| crystal | symmetry | case | method | remark | surface energy [J/m²] |
|---|---|---|---|---|---|
| CrCeS3 | Pnma, orthorhombic | (010) surface, 3.7 Å film | PBEsol | - | 0.55 |
| Mg2CdN2 | I4/mmm | (110) surface, 4.4 Å film | HSE06 | doubtful: it includes the strain energy of another functional's geometry | 0.58 |
| Al5Zn2Sr | Immm, orthorhombic | (010) surface, 18.3 Å film | PBEsol | - | 0.94 |
| SrCuBiS3 | P21/m | (010) surface, 7.9 Å film | optB86b-vdW | doubtful: it includes the strain energy of another functional's geometry | 0.71 |
| In4S3Se3 | C2 | (100) surface, 4.9 Å film | PET-MAD-S 1.6 (machine-learned potential) | - | 0.38 |
| TaTiO4 | P2/c, monoclinic | (010) surface, 11.3 Å film | r2SCAN | - | 1.45 |
| Cu4Y | I4/mmm, tetragonal | (001) surface, 8.9 Å film | PET-OMAD-S (machine-learned potential) | - | 1.18 |
| AlGa3N4 | Cm, monoclinic | (010) surface, 4.7 Å film | PET-OMat-S (machine-learned potential) | - | 1.88 |